First-principles data

Within DFT (r2SCAN), NbTi2CN2 (Amm2) is found to have a cell volume per atom of 10 A^3/atom. Within hybrid DFT (HSE06), BaSr3Zn4In4 (Pm) is found to have a theoretical bandgap energy of 0.0 eV.